Simulation summary

CaLa2CoO6 [P21/c]
functional: r2SCAN+U shifted to the HSE06 gap
refractive index at long wavelengths: 2.25
electronic permittivity: 5.05
refractive index at 589 nm: 2.36
birefringence at long wavelengths: 0.033
birefringence at 589 nm: 0.037
Abbe number: 13

HgZnS2 [Pnma]
functional: r2SCAN+rVV10 shifted to the HSE06 gap
refractive index at long wavelengths: 2.54
electronic permittivity: 6.47
refractive index at 589 nm: 2.82
birefringence at long wavelengths: 0.212
birefringence at 589 nm: 0.419
onset of direct absorption at 1 per μm: 2.06 eV

CsAgB2Cl8 [P-3]
functional: r2SCAN+rVV10 shifted to the HSE06 gap
refractive index at long wavelengths: 1.75
electronic permittivity: 3.08
refractive index at 589 nm: 1.78
birefringence at long wavelengths: 0.007
birefringence at 589 nm: 0.007
Abbe number: 50

Rb2SbB3O8 [P21/c]
functional: r2SCAN shifted to the HSE06 gap
refractive index at long wavelengths: 1.64
electronic permittivity: 2.67
refractive index at 589 nm: 1.65
birefringence at long wavelengths: 0.051
birefringence at 589 nm: 0.054
Abbe number: 63

K2Cu2ThTe4 [C2/m]
functional: r2SCAN+rVV10 shifted to the HSE06 gap
refractive index at long wavelengths: 2.73
electronic permittivity: 7.46
refractive index at 589 nm: 3.21
birefringence at long wavelengths: 0.230
birefringence at 589 nm: 0.561
onset of direct absorption at 1 per μm: 1.60 eV

C4H5N3O5 [Cmc21]
functional: r2SCAN+rVV10 shifted to the HSE06 gap
refractive index at long wavelengths: 1.73
electronic permittivity: 2.99
refractive index at 589 nm: 1.77
birefringence at long wavelengths: 0.527
birefringence at 589 nm: 0.596
Abbe number: 22

Cs2LiAlP2 [Ibam]
functional: r2SCAN+rVV10 shifted to the HSE06 gap
refractive index at long wavelengths: 2.49
electronic permittivity: 6.18
refractive index at 589 nm: 2.71
birefringence at long wavelengths: 0.088
birefringence at 589 nm: 0.137
onset of direct absorption at 1 per μm: 2.54 eV

C28H24N6 [P-1]
functional: r2SCAN+rVV10 shifted to the HSE06 gap
refractive index at long wavelengths: 1.85
electronic permittivity: 3.43
refractive index at 589 nm: 1.92
birefringence at long wavelengths: 0.477
birefringence at 589 nm: 0.567
Abbe number: 16

OsO3F2 [P21/c]
functional: r2SCAN+rVV10 shifted to the HSE06 gap
refractive index at long wavelengths: 2.17
electronic permittivity: 4.73
refractive index at 589 nm: 2.28
birefringence at long wavelengths: 0.393
birefringence at 589 nm: 0.468
Abbe number: 15

Rb2Li2TiS4 [P42/mcm]
functional: r2SCAN+rVV10 shifted to the HSE06 gap
refractive index at long wavelengths: 2.02
electronic permittivity: 4.07
refractive index at 589 nm: 2.11
birefringence at long wavelengths: 0.014
birefringence at 589 nm: 0.018
Abbe number: 15

CsKFe2S4 [C2]
functional: r2SCAN+rVV10 shifted to the HSE06 gap
refractive index at long wavelengths: 2.22
electronic permittivity: 4.91
refractive index at 589 nm: 2.42
birefringence at long wavelengths: 0.294
birefringence at 589 nm: 0.401
onset of direct absorption at 1 per μm: 2.70 eV

FeRh2Se4 [C2/m]
functional: r2SCAN shifted to the HSE06 gap
refractive index at long wavelengths: 4.73
electronic permittivity: 22.4
refractive index at 589 nm: 4.16
birefringence at long wavelengths: 0.375
birefringence at 589 nm: 0.917
onset of direct absorption at 1 per μm: 1.06 eV

CeGdCl3 [C2/m]
functional: r2SCAN+U shifted to the HSE06 gap
refractive index at long wavelengths: 2.76
electronic permittivity: 7.62
refractive index at 589 nm: 2.36
birefringence at long wavelengths: 0.178
birefringence at 589 nm: 1.419
onset of direct absorption at 1 per μm: 1.10 eV

Bi2TeS2 [R3m]
functional: r2SCAN shifted to the HSE06 gap + SOC
refractive index at long wavelengths: 4.56
electronic permittivity: 20.8
refractive index at 589 nm: 4.99
birefringence at long wavelengths: 0.729
birefringence at 589 nm: 0.002
onset of direct absorption at 1 per μm: 0.47 eV

CsLiCl2 [P4/nmm]
functional: r2SCAN+rVV10 shifted to the HSE06 gap
refractive index at long wavelengths: 1.64
electronic permittivity: 2.70
refractive index at 589 nm: 1.66
birefringence at long wavelengths: 0.006
birefringence at 589 nm: 0.006
Abbe number: 51

Rb2CuAgH4 [Fddd]
functional: r2SCAN shifted to the HSE06 gap
refractive index at long wavelengths: 1.95
electronic permittivity: 3.80
refractive index at 589 nm: 2.08
birefringence at long wavelengths: 0.289
birefringence at 589 nm: 0.435
onset of direct absorption at 1 per μm: 2.71 eV